Simulation summary

compound  space group  method  450 nm reflectance [%]  550 nm reflectance [%]  633 nm reflectance [%]  650 nm reflectance [%]
LaSc2S3  P-3m1  r2SCAN meta-GGA  13  46  76  78